{"formula": "bare tetragonal SrTiO3(001), TiO2-ended", "case": "ordered monolayer of the sulfonic acid C4H10O3S (R-SO3H → RSO3* + H*, R = butyl, H* on a surface anion)", "xc": "r2SCAN+rVV10 on rev-vdW-DF2 geometries", "remark": "not checked against measurements; a small difference, which magnifies errors", "reaction energy per added molecule (on going from 2.20 to 3.30 per nm², negative if favourable) [eV]": -3.4, "reaction energy per added molecule (on going from 3.30 to 4.95 per nm², negative if favourable) [eV]": -1.0}
{"formula": "bare rutile SnO2(110)", "case": "ordered monolayer of the thiol C10H5F17S (R-SH → RS* + H*, R = 1H,1H,2H,2H-perfluorodecyl, H* on a surface anion)", "xc": "optB88-vdW on rev-vdW-DF2 geometries", "remark": "not checked against measurements; sensitive to the slab's thickness; a small difference, which magnifies errors", "reaction energy per added molecule (on going from 1.86 to 2.33 per nm², negative if favourable) [eV]": -2.7, "reaction energy per added molecule (on going from 2.33 to 3.11 per nm², negative if favourable) [eV]": -2.6}
{"formula": "pristine (111) facet of Ni", "case": "ordered monolayer of the carboxylic acid C9H18O2 (R-COOH → RCOO* + ½ H2, R = octyl)", "xc": "optB88-vdW on rev-vdW-DF2 geometries", "remark": "not checked against measurements; a small difference, which magnifies errors", "reaction energy per added molecule (on going from 3.85 to 4.81 per nm², negative if favourable) [eV]": -2.0, "reaction energy per added molecule (on going from 4.81 to 5.50 per nm², negative if favourable) [eV]": -1.3}
{"formula": "uncoated NiAl(110) substrate", "case": "ordered monolayer of the sulfonic acid C12H26O3S (R-SO3H → RSO3* + ½ H2, R = dodecyl)", "xc": "rev-vdW-DF2", "remark": "not checked against measurements; a small difference, which magnifies errors", "reaction energy per added molecule (on going from 3.46 to 4.33 per nm², negative if favourable) [eV]": -2.8}
{"formula": "bare α-Al2O3(0001)", "case": "ordered monolayer of the carboxylic acid C19H38O2 (R-COOH → RCOO* + H*, R = octadecyl, H* on a surface anion)", "xc": "rev-vdW-DF2", "remark": "not checked against measurements; a small difference, which magnifies errors", "reaction energy per added molecule (on going from 2.56 to 3.41 per nm², negative if favourable) [eV]": -4.2}
{"formula": "bare Rh(111)", "case": "ordered monolayer of the carboxylic acid C9H18O2 (R-COOH → RCOO* + ½ H2, R = octyl)", "xc": "rev-vdW-DF2", "remark": "not checked against measurements; a small difference, which magnifies errors", "reaction energy per added molecule (on going from 4.02 to 4.60 per nm², negative if favourable) [eV]": -1.4, "reaction energy per added molecule (on going from 4.60 to 5.36 per nm², negative if favourable) [eV]": -1.3}
{"formula": "bare hexagonal La2O3(0001)", "case": "ordered monolayer of the thiol C6H6S (R-SH → RS* + H*, R = phenyl, H* on a surface anion)", "xc": "BEEF-vdW on rev-vdW-DF2 geometries", "remark": "not checked against measurements; a small difference, which magnifies errors; at one density or more, includes a rearrangement of the surface", "reaction energy per added molecule (on going from 2.99 to 3.74 per nm², negative if favourable) [eV]": -2.8, "reaction energy per added molecule (on going from 3.74 to 4.99 per nm², negative if favourable) [eV]": 1.6}
{"formula": "bare β-Mo2N-type tetragonal W2N(001)", "case": "ordered monolayer of the amine C8H19N (R-NH2 → RNH2*, R = octyl)", "xc": "BEEF-vdW on rev-vdW-DF2 geometries", "remark": "not checked against measurements; the uncoated surface has a lower, rebuilt form; a small difference, which magnifies errors", "reaction energy per added molecule (on going from 3.64 to 5.46 per nm², negative if favourable) [eV]": -1.0}
{"formula": "bare Ta(110)", "case": "ordered monolayer of the thiol C11H24S (R-SH → RS* + ½ H2, R = undecyl)", "xc": "r2SCAN+rVV10 on rev-vdW-DF2 geometries", "remark": "not checked against measurements; a small difference, which magnifies errors", "reaction energy per added molecule (on going from 3.72 to 4.35 per nm², negative if favourable) [eV]": -3.4, "reaction energy per added molecule (on going from 4.35 to 5.21 per nm², negative if favourable) [eV]": -3.0}
{"formula": "pristine (111) facet of Pt", "case": "ordered monolayer of the phosphonic acid C11H23O3P (R-PO(OH)2 → RPO3H* + ½ H2, R = undec-10-enyl)", "xc": "optB88-vdW on rev-vdW-DF2 geometries", "remark": "not checked against measurements; a small difference, which magnifies errors; at one density or more, includes a rearrangement of the surface", "reaction energy per added molecule (on going from 4.28 to 5.00 per nm², negative if favourable) [eV]": -2.4}
{"formula": "bare rutile TiO2(110)", "case": "ordered monolayer of the phosphonic acid C11H25O3P (R-PO(OH)2 → RPO3H* + H*, R = undecyl, H* on a surface anion)", "xc": "rev-vdW-DF2", "remark": "not checked against measurements; sensitive to the slab's thickness; a small difference, which magnifies errors; at one density or more, not every molecule is bonded to the surface; at one density or more, protons moved, so the layer isn't quite the equation's product", "reaction energy per added molecule (on going from 3.49 to 5.23 per nm², negative if favourable) [eV]": -1.7}
{"formula": "uncoated AlN(10-10) substrate", "case": "ordered monolayer of the carboxylic acid C7H5F9O2 (R-COOH → RCOO* + H*, R = 1H,1H,2H,2H-perfluorohexyl, H* on a surface anion)", "xc": "optB88-vdW on rev-vdW-DF2 geometries", "remark": "not checked against measurements; a small difference, which magnifies errors", "reaction energy per added molecule (on going from 2.16 to 2.59 per nm², negative if favourable) [eV]": -4.6, "reaction energy per added molecule (on going from 2.59 to 3.24 per nm², negative if favourable) [eV]": -5.8}
{"formula": "adsorbate-free β-phase Ga2O3(010)", "case": "ordered monolayer of the alcohol C12H26O (R-OH → RO* + H*, R = dodecyl, H* on a surface anion)", "xc": "r2SCAN+rVV10 on rev-vdW-DF2 geometries", "remark": "not checked against measurements; the uncoated surface has a lower, rebuilt form; a small difference, which magnifies errors; at one density or more, includes a rearrangement of the surface", "reaction energy per added molecule (on going from 1.46 to 2.91 per nm², negative if favourable) [eV]": -2.7}
{"formula": "uncoated RuAl(110) substrate", "case": "ordered monolayer of the phosphonic acid C18H39O3P (R-PO(OH)2 → RPO3H* + ½ H2, R = octadecyl)", "xc": "BEEF-vdW on rev-vdW-DF2 geometries", "remark": "not checked against measurements; r2SCAN+rVV10's magnetism here may be an artefact; a small difference, which magnifies errors", "reaction energy per added molecule (on going from 3.19 to 3.99 per nm², negative if favourable) [eV]": -2.4}
{"formula": "uncoated TiN(100) substrate", "case": "ordered monolayer of C6H6O (R-OH → RO* + ½ H2, R = phenyl)", "xc": "rev-vdW-DF2", "remark": "not checked against measurements; a small difference, which magnifies errors", "reaction energy per added molecule (on going from 3.74 to 4.48 per nm², negative if favourable) [eV]": -1.4}
{"formula": "m-ZrO2(-111) (hydroxylated, 4.5 bridging OH per nm²)", "case": "ordered monolayer of the silanetriol C4H12O3Si (O-H* + R-Si(OH)3 → O-Si(OH)2R* + H2O, R = butyl)", "xc": "rev-vdW-DF2", "remark": "not checked against measurements; the silanes aren't cross-linked; a small difference, which magnifies errors; at one density or more, includes a rearrangement of the surface; at one density or more, protons moved, so the layer isn't quite the equation's product", "reaction energy per added molecule (on going from 2.25 to 4.51 per nm², negative if favourable) [eV]": -0.9}
{"formula": "uncoated MgO(100) substrate", "case": "ordered monolayer of the amine C4H11N (R-NH2 → RNH2*, R = butyl)", "xc": "optB88-vdW on rev-vdW-DF2 geometries", "remark": "not checked against measurements; a small difference, which magnifies errors", "reaction energy per added molecule (on going from 3.25 to 3.79 per nm², negative if favourable) [eV]": -0.4, "reaction energy per added molecule (on going from 3.79 to 4.55 per nm², negative if favourable) [eV]": -1.3}
{"formula": "pristine (111) facet of Ir", "case": "ordered monolayer of the carboxylic acid C9H18O2 (R-COOH → RCOO* + ½ H2, R = octyl)", "xc": "r2SCAN+rVV10 on rev-vdW-DF2 geometries", "remark": "not checked against measurements; a thicker slab probably binds a little more strongly; a small difference, which magnifies errors", "reaction energy per added molecule (on going from 3.93 to 4.49 per nm², negative if favourable) [eV]": -1.5, "reaction energy per added molecule (on going from 4.49 to 5.24 per nm², negative if favourable) [eV]": -1.4}
{"formula": "bare Au(111)", "case": "ordered monolayer of the carboxylic acid C13H10O2 (R-COOH → RCOO* + ½ H2, R = biphenyl-4-yl)", "xc": "r2SCAN+rVV10 on rev-vdW-DF2 geometries", "remark": "not checked against measurements; without the herringbone reconstruction; a small difference, which magnifies errors", "reaction energy per added molecule (on going from 3.43 to 3.92 per nm², negative if favourable) [eV]": -0.3, "reaction energy per added molecule (on going from 3.92 to 4.58 per nm², negative if favourable) [eV]": -1.4}
{"formula": "bare Co(0001)", "case": "ordered monolayer of the phosphonic acid C12H27O3P (R-PO(OH)2 → RPO3H* + ½ H2, R = dodecyl)", "xc": "r2SCAN+rVV10 on rev-vdW-DF2 geometries", "remark": "not checked against measurements; a small difference, which magnifies errors", "reaction energy per added molecule (on going from 3.81 to 4.76 per nm², negative if favourable) [eV]": -2.6}
{"formula": "bare ZrN(100)", "case": "ordered monolayer of the thiol C10H5F17S (R-SH → RS* + ½ H2, R = 1H,1H,2H,2H-perfluorodecyl)", "xc": "BEEF-vdW on rev-vdW-DF2 geometries", "remark": "not checked against measurements; a small difference, which magnifies errors", "reaction energy per added molecule (on going from 2.73 to 3.18 per nm², negative if favourable) [eV]": -2.1, "reaction energy per added molecule (on going from 3.18 to 3.82 per nm², negative if favourable) [eV]": -2.1}
{"formula": "bare Mo(110)", "case": "ordered monolayer of the alcohol C4H10O (R-OH → RO* + ½ H2, R = butyl)", "xc": "BEEF-vdW on rev-vdW-DF2 geometries", "remark": "not checked against measurements; a small difference, which magnifies errors", "reaction energy per added molecule (on going from 3.58 to 4.09 per nm², negative if favourable) [eV]": -1.3, "reaction energy per added molecule (on going from 4.09 to 4.77 per nm², negative if favourable) [eV]": -1.0}
{"formula": "pristine (111) facet of Al", "case": "ordered monolayer of the thiol C7H8S (R-SH → RS* + ½ H2, R = benzyl)", "xc": "rev-vdW-DF2", "remark": "not checked against measurements; a thicker slab binds a little more weakly; a small difference, which magnifies errors", "reaction energy per added molecule (on going from 3.63 to 4.15 per nm², negative if favourable) [eV]": -1.4, "reaction energy per added molecule (on going from 4.15 to 4.84 per nm², negative if favourable) [eV]": -1.4}
{"formula": "bare w-ZnO(10-10)", "case": "ordered monolayer of the phosphonic acid C10H6F17O3P (R-PO(OH)2 → RPO3H* + H*, R = 1H,1H,2H,2H-perfluorodecyl, H* on a surface anion)", "xc": "r2SCAN+rVV10 on rev-vdW-DF2 geometries", "remark": "not checked against measurements; a small difference, which magnifies errors", "reaction energy per added molecule (on going from 1.99 to 2.39 per nm², negative if favourable) [eV]": -4.8, "reaction energy per added molecule (on going from 2.39 to 2.98 per nm², negative if favourable) [eV]": -4.5}